Calculated properties

* Bi3SbTe6 (R-3m), interstitial H, in the growth that favours it most: r²SCAN+rVV10 with HSE06 band edges (remark: further charges may be stable) E_form (EF at midgap) 1.54 eV
* ClErMoO4 (C2/m), v_O center, Wyckoff position 4i (0.46, 0, 0.2), at the chemical potential limit that most favours the defect: r²SCAN with HSE06 band edges (remark: further charges may be stable) E_form (EF at midgap) 1.21 eV
* C17H16N2 (P-1), v_C center, 2i site, fractional coordinates 0.15, 0.85, 0.67, in equilibrium with the competing phases the host would decompose into: r²SCAN+rVV10 with HSE06 band edges E_form (EF at midgap) 0.72 eV
* MgSe2Zn (Pmn21), v_Se center, Wyck. 2a, frac. coords. 0 0.38 0.26, most defect-favoring growth limit: r²SCAN+rVV10 with HSE06 band edges (remark: further charges may be stable) E_form (EF at midgap) 2.31 eV
* Na6CdCl8 (Fm-3m), Na vacancy, in the growth that favours it most: r²SCAN with HSE06 band edges (remark: further charges may be stable) E_form (EF at midgap) 0.50 eV
* HgMg3Se4 (Pmn21), vanadium on the Mg site, 4b site (0.25, 0.33, 0.5), under growth conditions most favorable to the defect: r²SCAN+rVV10 with HSE06 band edges E_form (EF at midgap) 0.80 eV
* B2InO6Sc (R-3), v_O center, growth conditions most conducive to defect formation: r²SCAN with HSE06 band edges E_form (EF at midgap) 2.75 eV
* Zn(NH3)CO3 (Pna21), F_O center, lattice site 4a (0.22 0.97 0.17), host decomposition products as atomic reservoirs: r²SCAN+rVV10 with HSE06 band edges E_form (EF at midgap) 2.14 eV
* AsFHg2O4 (C2/c), Co_Hg center, 8f position, fractional coordinates 0.15, 0.39, 0.84, with the compound's decomposition products as reservoirs: r²SCAN with HSE06 band edges E_form (EF at midgap) 0.09 eV
* CsHoK2O8P2 (P-3m1), N_O center, Wyckoff position 6i (0.18, 0.82, 0.66), at the chemical potential limit that most favours the defect: r²SCAN with HSE06 band edges E_form (EF at midgap) 1.36 eV
* FLa3Mo4O16 (P-1), Zr_La center, Wyckoff position 2i (0.22, 0.72, 0.38), at the chemical potential limit that most favours the defect: r²SCAN with HSE06 band edges (remark: further charges may be stable) E_form (EF at midgap) 0.34 eV
* PdSO4 (palladium sulfate) (C2/c), Pd_i center, growth conditions most conducive to defect formation: r²SCAN with HSE06 band edges E_form (EF at midgap) 1.84 eV